DFT results

HfPt11B3 (P-6m2), (0001) surface, slab: large / r2SCAN / energy of carbon adsorption with the regularized-restored SCAN (r²SCAN) functional: 2.07 eV / energy of oxygen adsorption with the regularized-restored SCAN (r²SCAN) functional: -0.57 eV / r²SCAN adsorption energy difference ΔE_C* − ΔE_O*: 2.64 eV
SmMgCu (P-62m) / r2SCAN (remark: 4f moments left out) / net magnetic moment μ: 0.00 μB per atom
K2Ba (P63/mmc) / r2SCAN+rVV10 / volume: 71.5 Å³/atom
TaW2B3 (Cmcm), (010) surface / r2SCAN / work function: 4.56 eV
LiRhAl2 (Cmme) / PBEsol / net magnetic moment μ: 0.00 μB per atom
Ba9Hg2Te9 (I4/mmm) / G₀W₀@r2SCAN (with r2SCAN's spin-orbit coupling added) / computed smallest direct gap from G0W0 with spin-orbit coupling: 2.20 eV / computed Eg,dir − Eg (G0W0+SOC): 0.30 eV
Al4Sb2Te3 (Imm2) / r2SCAN+rVV10 / modulus of elasticity in shear: 22 GPa / Young's modulus: 55 GPa
ScHf2NbCo8 (R3m) / r2SCAN / net magnetic moment μ: 0.71 μB per atom
K3LaIrO6 (R-3c) / PBEsol / modulus of elasticity in shear: 26 GPa / Young's modulus: 66 GPa
SrLaBiZnO6 (P21) / HSE06 / computed VBM–CBM gap: 2.41 eV
CuTaO3 (R-3c) / PBEsol / modulus of elasticity in shear: 56 GPa / Young's modulus: 155 GPa
ScHf3Co2 (Fd-3m), neutral Sc vacancy / r2SCAN / net magnetic moment of the vacancy supercell relative to the pristine supercell: 1.87 μ_B
Cs2Ga2O(BO3)2 (P-31c) / r2SCAN / bulk elastic modulus: 55 GPa
ScGeSe3 (Cmc21) / r2SCAN+D4 / ΔHf: -1.03 eV atom⁻¹
Sr6Ge2OS (P21/c), (010) surface / r2SCAN / ionisation energy: 2.00 eV
Sr4ThC9 (Im-3m) / r2SCAN / bulk elastic modulus: 98 GPa
Mg3WN4 (P2/c) / HSE06 / volume: 10.1 Å³/atom
HgZr3N2 (P-6m2) / r2SCAN / mass density: 8.97 g/cc / cohesive energy Ec: 5.86 eV atom⁻¹ / DOS at EF: 0.686 per eV per atom
chalcopyrite LiAlTe2 / r2SCAN / mass density: 3.98 g/cc / E_compound − E_competing phases: -57 meV/atom / cohesive energy Ec: 3.28 eV atom⁻¹
Li18Cd11Sn9SbHS39 (P1) / r2SCAN / E_compound − E_competing phases: 28 meV/atom
Na2MgSnSi4O12 (P2/c), (110) face / r2SCAN / surface formation energy: 1.27 J m⁻²
Y2Ge5 (Immm) / r2SCAN / ΔHf: -0.55 eV atom⁻¹
KNaSrTeI2 (Ibam) / r2SCAN+rVV10 (remark: or more) / largest principal effective mass of holes: 50 m0
HfRuTe (F-43m) / r2SCAN / volume: 20.5 Å³/atom